With hybrid DFT (HSE06), we obtain for interstitial H in amorphous Ga-Zn-O with an Ga/Zn atomic ratio of 5/1 (174-atom sample no. 7, Fermi level at the conduction band minimum, against ½H2) (remark: a learned potential made the glass; the activation energy is too high, to judge by measurements) a lowest formation energy plus long-range migration barrier (charge +1) of 1.10 eV.

Calculations on an isolated neutral Ga–Nb atom pair (lowest electronic state found, relative to the separate atoms) with scalar-relativistic CCSD(T) (remark: not checked against measurements) yield an interaction energy (2.2 Å apart) of -1.233 eV and an interaction energy (2.4 Å apart) of -1.851 eV.

With harmonic transition-state theory on r²SCAN+rVV10//rev-vdW-DF2, we obtain for the reaction NH3* + F* → NH2* + HF* on Co/Si-terminated CoSi(100) (remark: the same calculation in rev-vdW-DF2 missed its lab check on barriers; the slab's lower magnetic state isn't used) a log10 of the forward rate constant in s⁻¹ (200 °C, per site at unit coverages) of -1.0, a log10 of the forward rate constant in s⁻¹ (300 °C, per site at unit coverages) of 1.4 and a log10 of the forward rate constant in s⁻¹ (400 °C, per site at unit coverages) of 3.1.

With DFT (r2SCAN), we obtain for an O atom (bonded to 2 In and 2 Ga; to 1 In and 2 Ga without the defect; 3.78 Å from the defect) at an O vacancy (charge +2; the missing O was bonded to 1 In, 1 Ga and 1 Zn; nearest metals In at 2.2 Å, Ga at 2.4 Å, Zn at 2.7 Å, Zn at 2.8 Å and In at 3.2 Å) in amorphous form of InGaZnO4 (remark: such values missed their lab check; a learned potential made the glass) a quadrupole coupling C_Q of ¹⁷O of -2.59 MHz and a field-gradient asymmetry η of 0.71.